DFT results

| compound | symmetry | case | functional | remark | result |
|---|---|---|---|---|---|
| cubic Co1 Cu7 | Fm-3m, no. 225 | - | TM | not the ground state | magnetic moment per atom 0.2 μB per atom |
| orthorhombic Al1 Mo1 N2 Ti2 | Imm2, no. 44 | at a pressure of 4 GPa | PET-MAD-S 1.6 (machine-learned potential) | - | volume per atom 12 Å^3/atom |
| monoclinic F8 In1 Pt2 | C2/m, no. 12 | under biaxial strain of +2% in the (010) plane | DFT-LDA | - | DOS within ~0.4 eV of E_F 0.251 states/eV per atom |
| orthorhombic Ag3 Ba4 Li1 P4 | Imm2, no. 44 | - | r²SCAN | doubtful | m_e* 0.46 m0 |
| orthorhombic Al5 W3 | Pmmm, no. 47 | keeping the Nb3Al5 lattice | TM | - | DOS within ~0.2 eV of E_F 0.707 states/eV per atom |
| SrCaAsCl | R3m | - | GGA-PBEsol | - | volume per atom 28 Å^3/atom |
| monoclinic Pb5 Se7 | C2/m, no. 12 | - | GGA-PBEsol | - | DOS within ~0.4 eV of E_F 0.488 states/eV per atom; shear modulus (VRH average) 9.29 GPa; E_Hill 25.77 GPa; Poisson's ratio (Voigt–Reuss–Hill average) 0.387; polycrystalline longitudinal sound velocity 2.530 km/s; S-wave velocity of the polycrystalline material 1.085 km/s |
| FeMn4Ni4 | I4/mmm | - | GGA-PBEsol | not the ground state; doubtful | DOS within ~0.4 eV of E_F 1.268 states/eV per atom; maximum spin magnetic moment on a single atom 1.946 μB |